orthorhombic Ca3 O1 Si1 (space group Pnma); r2SCAN meta-GGA; energy of formation: -1.64 eV per atom
hexagonal Mn2 Si3 Ti3 (space group P63/mcm); r2SCAN meta-GGA; energy of formation: -0.66 eV per atom
BeGaAlSiN4 (space group Pc); r2SCAN meta-GGA; energy of formation: -1.25 eV per atom
Na2Mo3Se4 (space group P-1); r2SCAN meta-GGA; energy of formation: -0.86 eV per atom
tetragonal As4 Ga2 Si1 Zn1 (space group P-42m); r2SCAN+rVV10; energy of formation: -0.33 eV per atom
orthorhombic Ba16 O20 Ru3 (space group Immm); r2SCAN meta-GGA; energy of formation: -2.50 eV per atom
tetragonal Na1 Si1 Te2 (space group P-421c); DFT (PBEsol); energy of formation: -0.36 eV per atom
orthorhombic Ir1 Sn2 Y1 (space group Cmcm); rev-vdW-DF2; energy of formation: -0.65 eV per atom
tetragonal Cd4 Li3 Sb1 Te8 (space group P-4); r2SCAN+rVV10; energy of formation: -0.53 eV per atom
triclinic La6 Np1 O54 Ta17 (space group P-1); r2SCAN meta-GGA; energy of formation: -3.32 eV per atom
rhombohedral B2 Ba1 O6 Si1 (space group R-3c); r2SCAN meta-GGA; energy of formation: -2.87 eV per atom
monoclinic Cs1 K1 N16 Sc8 Y1 Zr5 (space group P2/m); r2SCAN meta-GGA; energy of formation: -1.88 eV per atom